First-principles data

When tetragonal Au2InGaTe4 (I-42m, No. 121) is calculated with SCAN+rVV10, the ΔH_f is -0.2 eV per atom. We ran HSE06 on anhydrous phase B (Mg14Si5O24) (under biaxial strain of +2% in the (001) plane, other dimensions fixed) and found that its computed energy gap is 6.4 eV. We ran HSE06+BSE on monoclinic ThZrTiO6 (Cm, No. 8) (remark: doubtful) and found that its E_b^exc of the direct-exciton ground state is 0.884 eV, its lowest optically allowed excitonic transition energy is 4.244 eV and its BSE refractive index at 589 nm is 2.216. We ran PBEsol on tetragonal Sr2GaO3Br (P4/nmm, No. 129) (at 9 gigapascals) and found that its directionally averaged hole effective mass (harmonic mean) is 1.452 m_0.